First-principles data

Calculations on gaseous Ir(CH3N(CH3)NH)Cl2 with ωB97M-V//ωB97X-D3(BJ) (remark: strong spin-orbit coupling is left out) yield a ΔE(singlet → triplet) of 17.9 kJ/mol.
Calculations on gaseous MoOCp(CO)(NO) with r2SCAN-D4//ωB97X-D3(BJ) yield a ΔE(singlet → triplet) of 27.6 kJ/mol.
With PBE0-D3(BJ)//ωB97X-D3(BJ), we obtain for gaseous Cu(CH3N(CH3)CH2CH(CH2)O)(dmap) (dmap: 1-dimethylamino-2-propoxide) (remark: a species has a lower, rearranged form) a ΔE(singlet → triplet) of 19.5 kJ/mol.
With PBE0-D3(BJ)//ωB97X-D3(BJ), we obtain for gaseous Mo(N(CH3)2)3(SiHCl2) a ΔE(singlet → triplet) of 3.3 kJ/mol.
With PW6B95-D3(BJ)//ωB97X-D3(BJ), we obtain for gaseous MoH2(EtCp)(HCOO) a ΔE(singlet → triplet) of 12.1 kJ/mol.